Simulation summary

According to rev-vdW-DF2//r2SCAN+rVV10, MeNH2 adsorbed on amorphous SiO2 with 4.1 OH per nm² (non-dissociative adsorption, θ = 0.69 nm⁻²) (remark: the same calculation in r2SCAN+rVV10 missed its lab check; one small patch, and a learned potential made the glass; the surface is metastable, as it has a lower form) has a ΔE_ads (negative means binding) of -1.01 eV.

According to transition-state theory on HSE06-D3(BJ)//r2SCAN+rVV10, the reaction O-H* + Ru(tmm)(CO)3 → O-Ru(CO)3(tmm·H)* (Ru(tmm)(CO)3 = tricarbonyl(trimethylenemethane)ruthenium) at a full inhibitor layer of butanethiol (bound by BuSH + OH* → C4H9S* + H2O; 5.2 per nm²) on amorphous InGaZnO4 with 6.9 OH/nm² (1.16 nm² supercell, gas pressure 10 Pa) (remark: not checked against measurements; from a constrained structure, not a true saddle; one patch of a glass that a learned potential made; the final products' energy is unknown; the slab has a lower form; with estimated vibrations) has a log10 of net reaction events per site per second at 150 °C, disregarding competing reactions of -57.7, a log10 of net reaction events per site per second at 250 °C, disregarding competing reactions of -46.8 and a log10 of net reaction events per site per second at 350 °C, disregarding competing reactions of -39.4.

At the PBEsol level, the band of the rock of SiH2 bonded to C and Si (mixed with the motion of the slab's own bonds; one mode per cell) at the reacting site after the step SiH3CH3(g) → SiH2CH3* + H* (at an adatom and the nearest rest atom (bare Si and bare Si)) on clean Si(111)-2×2 with adatoms (simulation cell of 1.5 nm²) (remark: not checked against measurements; the product may have lower forms; rough, from few k-points) shows a sum of the two in-plane components of the infrared intensity per cell of 1.1 km/mol.

At the optB88-vdW//rev-vdW-DF2 level, Ru(CH2CHCHCH2)* + O* -> Ru* + CH2CHCHCH2O* on ruthenium(0001) (remark: the same calculation in rev-vdW-DF2 missed its lab check) shows an activation energy relative to the separately adsorbed reactants of 1.99 eV.

At the HSE06 level, C on N's site next to C on N's site in Si2N2O (Cmc21) (charge +1, spin 1/2, about C1 symmetry, nucleus: Si with 1 O at 1.61 Å, 2 N at 1.72 Å and 1 C at 1.87 Å, 1.87 Å from the atom with the most spin) (remark: this charge is never the stable one; the isotropic part lacks core polarization) shows a ²⁹Si isotropic hyperfine coupling constant of 28.3 MHz and a ²⁹Si dipolar hyperfine coupling T (A∥ = a_iso + 2T) of 1.50 MHz.

According to PBEsol at r2SCAN's lattice, interstitial N in monoclinic HfO2 (P21/c) (charge +2, C1 symmetry, local vibrational mode: the 2nd highest of 2, an asymmetric O-N-O stretch) (remark: its lab check passed, but had no case like this) has a harmonic vibrational frequency of 927 cm⁻¹.